PBEsol run on α-cristobalite SiO2(101) surface with 4.9 single silanol groups per nm², band of the rock of CH3 bonded to Si (mixed with the symmetric Si-C stretch of CH3 bonded to Si; Si-O stretch of O bonded to C and Si; the 2nd highest in wavenumber of 3 such; 2 modes per cell) at the reacting site after the step O-H* + SiMe3(OMe) → O-SiMe2(OMe)* + CH4, slab model with a cell area of 1.6 nm² (remark: such values missed their lab check in r2SCAN+rVV10; the product may have lower forms) finished: intensity-weighted centroid of the harmonic frequencies = 707 cm-1